Computed values

DFT-r2SCAN gives La12Ni23Rh36Bi in P-6m2, No. 187 a magnetization M of 0.00 μB per atom.
r2SCAN+rVV10 gives GeSbSe in C2/m, No. 12 a magnetization M of 0.00 μB per atom.
r2SCAN+rVV10 gives Sc3PN in Cmcm a magnetization M of 0.00 μB per atom.
rev-vdW-DF2 gives Pt11PS24 in R-3, No. 148 a magnetization M of 0.00 μB per atom.
r2SCANh predicts that Sr5Au2O8 in I4/mmm, No. 139 has a magnetization M of 0.00 μB per atom.
DFT-PBEsol gives Zr5C3As2 in R-3m, No. 166 a magnetization M of 0.00 μB per atom.
r2SCAN+rVV10 gives RhAsS in P213 a magnetization M of 0.00 μB per atom.
DFT-PBEsol gives Sc3AsTe2 in R-3m, No. 166 a magnetization M of 0.00 μB per atom.
DFT-r2SCAN predicts that LaIr2Si2 in I4/mmm has a magnetization M of 0.00 μB per atom.
r2SCAN+rVV10 gives LaBiOS2 in P4/nmm, No. 129 a magnetization M of 0.00 μB per atom.
DFT-r2SCAN gives Ti9C2O4 in P-3c1, No. 165 a magnetization M of 0.00 μB per atom.
DFT-r2SCAN predicts that Y17Zr6VO36 in P1, No. 1 (remark: the magnetic order is undecided) has a magnetization M of 0.03 μB per atom.
DFT-r2SCAN predicts that NbMnIr in Imma, No. 74 has a magnetization M of 0.00 μB per atom.
DFT-r2SCAN predicts that ScFeGe in P-62m has a magnetization M of 0.00 μB per atom.
DFT-r2SCAN gives HgZn2Se3 in Cc, No. 9 a magnetization M of 0.00 μB per atom.
DFT-r2SCAN predicts that Ti3Sn7O20 in Cmmm has a magnetization M of 0.00 μB per atom.
DFT-HSE06 gives ordered SiSe0.75S0.25 in Pmn2_1, No. 31 a magnetization M of 0.00 μB per atom.
DFT-r2SCAN predicts that Hg5Se4S in R3m has a magnetization M of 0.00 μB per atom.
r2SCAN+rVV10 predicts that Rb2In7Bi in P-4m2, No. 115 has a magnetization M of 0.00 μB per atom.
r2SCAN+rVV10 predicts that SrSe2S in P-42_1m, No. 113 has a magnetization M of 0.00 μB per atom.
DFT-r2SCAN gives BaTb2O4 in Pnma, No. 62 (remark: 4f moments left out) a magnetization M of 0.00 μB per atom.
DFT-r2SCAN gives YMn4Al8 in I4/mmm, No. 139 a magnetization M of 0.00 μB per atom.
HSE06+D3 gives CuGeAsSe in R3m, No. 160 a magnetization M of 0.00 μB per atom.
DFT-r2SCAN gives La7InNb24O72 in Cm a magnetization M of 0.00 μB per atom.
r2SCAN+U gives Fe2(SO4)3 (ferric sulfate) in P2_1/c, No. 14 a magnetization M of 0.00 μB per atom.
DFT-r2SCAN gives LaAuO3 in Pbcm, No. 57 a magnetization M of 0.00 μB per atom.
DFT-r2SCAN gives Sc6Ni2Pd in P-3m1, No. 164 a magnetization M of 0.00 μB per atom.
DFT-r2SCAN gives V2Ru3Be in P4/mmm, No. 123 a magnetization M of 0.00 μB per atom.
DFT-r2SCAN gives Bi4RhGe5O18 in Pm, No. 6 (remark: the magnetic order is undecided) a magnetization M of 0.04 μB per atom.
r2SCAN+rVV10 predicts that Cs4SBr2 in I4_1/amd, No. 141 has a magnetization M of 0.00 μB per atom.
r2SCAN+U predicts that Mo2O(PO4)2 in Pnma, No. 62 (remark: the magnetic order is undecided) has a magnetization M of 0.31 μB per atom.
r2SCAN+rVV10 predicts that ordered AgCd0.5Zn0.5 in P4/mmm, No. 123 has a magnetization M of 0.00 μB per atom.